Computed values

Calculations on CsFeSe2O8 [P321] with PBE+U yield a magnetic moment of 0.00 μ_B/atom.
With PBE+D3(BJ), we obtain for WMo2VSO7 [Cm] a lattice constant a of 21.49 Å, a b lattice parameter of 2.846 Å, a cell parameter along the c axis of 4.905 Å, a density ρ of 6.482 g/cc, a mean distance to the closest neighbouring atom of 2.031 Å and an angle between the a and c axes of the conventional cell of 102.9 deg.